First-principles data

We ran r2SCAN+D4 on S substituting for Se in CsHg2InSe4 (I222) (1 in 16) (remark: doubtful: it includes the strain energy of another functional's geometry) and found that its energy of substitution is -0.12 eV. We ran optB88-vdW on a neutral silver vacancy (VAg) (site 1 of 2) in AlAg₃Au₄ (#123) (simulation box of 32 atoms) and found that its electronic DOS in a window of about ±0.4 eV centered on the Fermi energy is 0.287 states/eV per atom. When CsRb3Sn4Bi4 (Cm) is calculated with PET-OMat-S+D3(BJ) (machine-learned potential), the Hill-averaged shear modulus G_H is 9.71 GPa, the E_Hill is 25.22 GPa, the Γ-point frequency of the computational cell's topmost phonon branch is 146.4 cm^-1, the ΔH_mix relative to CsSnBi (P63mc) and RbSnBi (P63mc) is 0.143 meV/atom, the VRH Poisson's ratio is 0.298 and the polycrystalline longitudinal elastic wave velocity v_l is 2.430 km s⁻¹. We ran HSE06 on a neutral S interstitial in Pb8SSe7 (Pmmm) (32-atom cell) and found that its calculated width of the largest electronic gap close to E_F is 0.778 eV and its calculated gap between the highest occupied and lowest unoccupied levels is 0.778 eV.